We ran r²SCAN ΔSCF on a Zn atom (with a share of the trapped electrons; neighbours O at 1.95, 1.97 and 2.16 Å; nearest metal Zn at 2.55 Å; 1.59 Å from the defect) at an O vacancy (charge 0; the missing O was bonded to 4 Zn; nearest metals Zn at 1.6 Å, Zn at 1.7 Å, Zn at 1.7 Å, Zn at 1.9 Å and Zn at 3.7 Å) in amorphous gallium zinc oxide with an atomic Ga:Zn ratio of 1:5 (remark: not checked against measurements; a learned potential made the glass) and found that its Zn 2p chemical shift in binding energy, referenced to the average of all Zn sites in the defect-free film is 0.31 eV.
We ran r2SCAN on the C-F pair (C_Al–F_O) in alpha-Al2O3 (charge 0, C1 symmetry, local vibrational mode: the 2nd highest of 2) (remark: may lie within the host's longitudinal optical band) and found that its kinetic energy distribution (KED) fraction for the C atom in the defect is 0.25, its fraction of the mode's kinetic energy on a nearby O atom is 0.22, its squared amplitude of the normalised mass-weighted eigenvector on one O atom at a distance of 1.50 Å from the defect C is 0.04, its squared amplitude of the normalised mass-weighted eigenvector on one O atom at a distance of 1.52 Å from the defect C is 0.03, its squared amplitude of the normalised mass-weighted eigenvector on one O atom at a distance of 1.49 Å from the defect C is 0.02 and its angle between the c axis and the displacement of the defect C atom is 84 deg.
When the gas-phase reaction WO2F → WOF + O is calculated with CCSD(T)//PBE0-D3(BJ) (remark: not checked against measurements), the molar enthalpy of reaction at 298 K is 685.2 kJ/mol.
We ran PBEsol on the band of the O-H stretch of hydrogen-bonded OH2 bonded to Ga (the 2nd highest in wavenumber of 5 such; one mode per cell) on GaN(0001) with 0.75 ML OH and 0.25 ML H2O on the top-layer Ga atoms (1.0 nm² cell) (remark: not checked against measurements; the slab has an unscreened polarization field; rough, from few k-points) and found that its in-plane IR intensity per cell (x + y) is 2100 km/mol.
We ran optB88-vdW//rev-vdW-DF2 on the reaction AlI3* → AlI2* + I* on Al-terminated Al3Ti(110) (remark: this method puts whole depositions too far uphill) and found that its energy change of the surface reaction, each species adsorbed on its own is -0.04 eV.
We ran r²SCAN+rVV10 on strontium- and tin-codoped wurtzite GaN, with 8.33% and 8.33% of cation sites occupied, respectively (stress-free, one quasi-random Ga40Sr4Sn4N48 cell, uniform polarization reversal through the layered hexagonal structure) and found that its volume per cation at the transition state is 24.01 Å³, its c/a (TS) is 1.391 and its calculated energy gap (at the transition state) is 1.15 eV.
We ran ωB97M-V//ωB97X-D3(BJ) on gaseous InMe3(SMe2) (name: (dimethyl sulfide)trimethylindium) (remark: not checked against measurements; the ion is at best metastable; a dipole-bound anion wouldn't show in this basis) and found that its adiabatic electron affinity (anion is a weakly bound complex of fragments) is -0.09 eV.
We ran ωB97M-V//ωB97X-D3(BJ) on the gas-phase dissociation IrCp(NH3) → Ir(NH3) + Cp (remark: not checked against measurements) and found that its 0 K bond dissociation energy is 3.49 eV.